DFT results

Os3EuSi3 (I4/mmm) by DFT-r2SCAN => bulk modulus 177 GPa
La2CaS4 (I-42d) by DFT-r2SCAN => bulk modulus 67 GPa
Na2CsH3 (Immm) by DFT-r2SCAN => bulk modulus 17 GPa
Ag2BaGe2 (I4/mmm) by DFT-r2SCAN => bulk modulus 64 GPa
Heusler InAg2Gd by DFT-r2SCAN => bulk modulus 83 GPa
LiSi (I41/a) by DFT-PBE => bulk modulus 52 GPa
BiAlO3 (R-3) by r2SCAN+rVV10 => bulk modulus 51 GPa
CoZrH3 (Cmcm), nonmagnetic calculation by DFT-PBE => bulk modulus 156 GPa
TcFeF6 (R-3) by DFT-r2SCAN => bulk modulus 27 GPa
BiTlMg (Pnma) by r2SCAN+rVV10 => bulk modulus 35 GPa
Be2TaHfB2 (P63/mmc) by DFT-r2SCAN => bulk modulus 218 GPa
wurtzite-derived ZnSiN2 by DFT-PBE => bulk modulus 193 GPa
cryolite-type YNa3Br6 (P21/c) by DFT-PBE => bulk modulus 14 GPa
NiCrAs (P-62m), nonmagnetic calculation by DFT-PBE => bulk modulus 191 GPa
GaAuZr (P-6m2) by DFT-PBE => bulk modulus 125 GPa
MnMgP2S6 (C2) by r2SCAN+rVV10 => bulk modulus 32 GPa
CaNi5 (P6/mmm) by DFT-r2SCAN => bulk modulus 140 GPa
NbTi2Li2F15 (I4/m) by r2SCAN+rVV10 => bulk modulus 31 GPa
AgBaYTe3 (Cmcm) by r2SCAN+rVV10 => bulk modulus 41 GPa
Ga6PdLa (P4/mmm) by DFT-r2SCAN => bulk modulus 87 GPa
Ba2TiVO6 (I4mm) by DFT-r2SCAN => bulk modulus 129 GPa
Ni4LaSb12 (Im-3) by DFT-r2SCAN => bulk modulus 79 GPa
Be2K3P2F (I4/mmm) by r2SCAN+rVV10 => bulk modulus 40 GPa
Ti2Ta5B4N5 (P-6m2) by DFT-r2SCAN => bulk modulus 322 GPa